At the r2SCAN0 level, AlGa$_2$InO$_6$ [Cm, #8] (+3.6% [100] uniaxial strain, lateral dimensions fixed) shows a calculated minimum direct energy gap of 4.775 eV.
According to PBEsol, Al2AsSb [P-4m2] has a calculated bandgap of 0.6 eV.